First-principles data

According to HSE12s, orthorhombic ordered BeCdS$_{0.5}$Te$_{1.5}$ (No. 25) (on the lattice of Be2Hg2STe3) has a calculated bandgap energy of 1.90 eV.
According to DD-r²SCANH, tetragonal ordered Ta$_{0.5}$Nb$_{0.5}$CoSi$_{0.25}$Ge$_{0.75}$ (No. 121) has a calculated bandgap energy of 1.60 eV.
At the r²SCAN+rVV10 level, monoclinic CaCl$_{6}$Mn (No. 5) shows a calculated bandgap energy of 1.46 eV.
At the HSE06 level, CsCl-type AuMg (+2.25% biaxial strain in the (001) plane) shows a calculated bandgap energy of 0.00 eV.
At the r²SCAN level, orthorhombic ordered Al$_{0.5}$In$_{0.25}$Ga$_{0.25}$As$_{0.25}$Sb$_{0.75}$ (No. 38) (on the lattice of Al2InGaPSb3) shows a calculated bandgap energy of 0.00 eV.
According to r²SCAN, hexagonal Al$_{3}$PtTa$_{2}$ (No. 194) (on the lattice of Ta2NiAl3) has a calculated bandgap energy of 0.00 eV.
At the r²SCAN level, tetragonal CaIrSn (No. 129) (at 6 GPa) shows a calculated bandgap energy of 0.00 eV.
According to HSE06, MgAl2Te4 (I-4) has a calculated bandgap energy of 2.99 eV.
According to HSE06, triclinic AuO$_{8}$RbSSe (No. 1) has a calculated bandgap energy of 3.60 eV.
According to AM05, Lu2OSeF2 (R-3m) (-2% biaxial strain in the (11-20) plane) has a calculated bandgap energy of 2.70 eV.
According to r²SCAN, delta-WN (P-6m2) (-1% biaxial strain in the (10-10) plane) has a calculated bandgap energy of 0.00 eV.
According to B1WC, rhombohedral AuCs$_{2}$I (No. 166) has a calculated bandgap energy of 3.83 eV.
At the HSE06 level, hexagonal Ru$_{2}$Ta (No. 194) shows a calculated bandgap energy of 0.00 eV.
According to HSEsol, rhombohedral CuPd$_{2}$Sn$_{4}$ (No. 166) has a calculated bandgap energy of 0.00 eV.
According to GGA-PBEsol, CsSr2F5 (I4/mmm) has a calculated bandgap energy of 5.82 eV.
At the r²SCAN+SOC level, CaHg (Cmcm) shows a calculated bandgap energy of 0.00 eV. When CaHg (B2 (CsCl type), Pm-3m) is measured, the band gap is 0 eV (a metal, no gap).
At the GGA-PBEsol level, rhombohedral As$_{4}$HgIn$_{4}$O (No. 160) shows a calculated bandgap energy of 0.00 eV.
According to LAK, FeB-type TiSi (Pnma) has a calculated bandgap energy of 0.00 eV. In the lab, it shows a band gap of 0 eV (metallic, no gap).
According to LAK, 33R-CSi (+3% biaxial strain in the (0001) plane) has a calculated bandgap energy of 2.63 eV. In experiments on unstrained CSi (33R, R3m), the band gap is 3.0 eV (4.2 K).
At the HSE06 level, baddeleyite O$_{2}$Ti shows a calculated bandgap energy of 3.92 eV. In experiments on O2Ti (phase not stated), the band gap is 3.0 eV (298 K).
According to B3PW91, monoclinic ordered Cd$_{0.5}$Hg$_{0.5}$Se (No. 8) (-0.75% biaxial strain in the (001) plane) has a calculated bandgap energy of 0.91 eV.
According to HSE06, hexagonal AgHfIn (No. 194) has a calculated bandgap energy of 0.00 eV.
At the vdW-DF level, Pd3Hg (I4/mmm) shows a calculated bandgap energy of 0.00 eV.
According to HSE06, tetragonal O$_{3}$W (No. 113) (remark: doubtful: two programs disagree under PBEsol) has a calculated bandgap energy of 2.59 eV. Experiment gives O3W (γ, monoclinic I) a band gap of 2.6 eV (298 K).
According to HISS, orthorhombic HfPb (No. 63) has a calculated bandgap energy of 0.00 eV.
At the DD-r²SCANH level, trigonal Ba$_{3}$HfO$_{9}$Sn$_{2}$ (No. 164) shows a calculated bandgap energy of 5.45 eV.
According to r²SCAN, tetragonal AlCu$_{4}$GeScTi (No. 123) has a calculated bandgap energy of 0.00 eV.
According to DD-PBE0, rhombohedral As$_{2}$BaO$_{11}$V$_{2}$ (No. 166) has a calculated bandgap energy of 1.80 eV.
At the LDA level, trigonal ordered K$_{0.5}$Na$_{0.5}$CuSe (No. 164) (-3% biaxial strain in the (0001) plane, other dimensions held) shows a calculated bandgap energy of 0.65 eV.
According to GGA-PBEsol, ScMoV4 (F-43m) (on the lattice of ScMoCr4) has a calculated bandgap energy of 0.00 eV.
According to HSE06, trigonal AlCo$_{2}$Ge$_{2}$ (No. 164) (-2% biaxial strain in the (0001) plane) has a calculated bandgap energy of 0.00 eV.
According to MS2, orthorhombic O$_{8}$PbSiSn$_{2}$ (No. 35) (on the lattice of Sn2GeSiO8) has a calculated bandgap energy of 1.91 eV.